## Zr6Fe7 [R-3m], (10-11) surface, 4.2 Å film
PBEsol+SOC results
net moment: 0.80 μB per atom

## trigonal La2 Pt6 Zn1 [P-3m1, No. 164]
vdW-DF-cx results
remark: doubtful: it includes the strain energy of another functional's geometry
energy of formation: -0.86 eV per atom

## Ru2Ta2C3 [P-1]
HSE06 hybrid DFT results
density of states within about 0.4 eV of the Fermi level: 0.265 states/eV per atom

## orthorhombic K1 P1 [P2<sub>1</sub>2<sub>1</sub>2<sub>1</sub>, No. 19], (100)-oriented surface, 9.0 Å film
MS-PBEl results
ionization potential: 2.41 eV